Calculated properties

With LDA, we obtain for AgCaCuSi₂ (F222) a density of states within about 0.4 eV of the Fermi energy of 0.312 states/eV per atom. Calculations on ordered Ba₀.₈Ca₀.₂Te (I4/mmm) with r2SCAN yield a unit-cell edge length a of 4.927 Å, a c-axis lattice parameter of 34.60 Å, a theoretical density of 4.855 g/cm^3 and an average nearest-neighbor distance of 3.384 Å.